DFT results

## bare Cu(111), reaction SiC4H11* → C4H9* + SiH* + H* at a full inhibitor layer of butylsilane (bound by SiH3(nBu) → SiC4H11* + ½ H2; 6.1 per nm²), 1.48 nm² cell
transition-state theory on r²SCAN+rVV10 results
remark: this method missed its lab check on layers' densities and losses; a higher saddle may lie on the way; a surface atom is also pulled from its site; other bonds change too; the products may lie far above their lowest places; with estimated vibrations
log10 of the backward rate constant (s⁻¹) at 250 °C: 5.7